HSE06 run on 3C-carborundum, boron replacing carbon (B_C), lowest formation energy configuration for each q (remark: not checked against measurements) finished: trap level E_t − E_v (0/-1) = 0.69 eV, dε(0/-1)/dP, referenced to the VBM = 3 meV/GPa, ∂(E_CBM − ε(0/-1))/∂P = -5 meV/GPa; vs observed: SiC (3C, F-43m): defect level above the valence band = 0.3 eV (for B, acceptor, shallow level)
G0W0@r²SCAN + r²SCAN relaxation energies run on cubic carbon [Fd-3m, #227], substitutional aluminum (Al_C) (remark: the host's gap may be too narrow; not converged with the cell's size; not checked against measurements) finished: trap level E_t − E_v (0/-1) = 1.15 eV
G0W0@r²SCAN + r²SCAN relaxation energies run on B4C [Cm], interstitial W (remark: a lower state may be missing; spin-orbit coupling matters here, and is left out; less sure for a partly filled d or f shell; a charge may not be stable; the host's gap may be too narrow; not converged with the cell's size; not checked against measurements) finished: trap level E_t − E_v (+2/+1) = 1.59 eV, trap level E_t − E_v (+1/0) = 1.70 eV, trap level E_t − E_v (-2/-3) = 3.88 eV
HSE06 run on ScAl7N8 [Cm], Be on Al's site, an ordered alloy, on the 2a site with 4 N neighbours at a mean 1.91 Å (remark: the carriers may be the host's own; a charge may not be stable; the host's gap may be too narrow; not checked against measurements) finished: trap level E_t − E_v (+1/0) = 0.55 eV, trap depth E_c − E_t (+1/0) = 4.82 eV
r²SCAN+rVV10 with spin–orbit coupling run on N_S in free-standing monolayer 1T-HfS2 (remark: depends on the cell's size; such values missed their lab check) finished: trap level E_t − E_v (+1/0) = -0.83 eV, trap depth E_c − E_t (+1/0) = 2.39 eV, (+1/0) charge transition level relative to the vacuum level = -7.47 eV
r²SCAN+rVV10 with spin–orbit coupling run on O replacing one Se atom in isolated 1L puckered GeSe (remark: one charge is never the lowest in HSE06 (negative U); an unsure charge correction; such values missed their lab check) finished: trap level E_t − E_v (-1/-2) = 1.57 eV, trap depth E_c − E_t (-1/-2) = 0.00 eV, (-1/-2) charge transition level relative to the vacuum level = -3.40 eV
dielectric-dependent range-separated hybrid r²SCAN run on S on Ga's site in free-standing monolayer GaS (remark: such values missed their lab check) finished: trap level E_t − E_v (-1/-2) = 3.77 eV, trap depth E_c − E_t (-1/-2) = 0.52 eV, (-1/-2) charge transition level relative to the vacuum level = -3.56 eV
HSE06 run on orthorhombic GeAsSe [Pnna, #52], oxygen interstitial (O_i) (remark: a lower state may be missing; a charge may not be stable; this method missed its lab check) finished: trap level E_t − E_v (0/-2) = 2.06 eV, trap depth E_c − E_t (0/-2) = 0.25 eV